Simulation summary

* gaseous Rh(SiH3)(CO)3⁺, doublet, cation of: tricarbonyl(silyl)rhodium: ωB97X-D3(BJ) highest Hirshfeld spin population on one carbonyl ligand 0.09
* gaseous W(CO)5(PH3)⁺, doublet, cation of: pentacarbonyl(phosphine)tungsten: ωB97X-D3(BJ) highest Hirshfeld spin population on one carbonyl ligand 0.11, Hirshfeld spin population on the phosphine ligand 0.05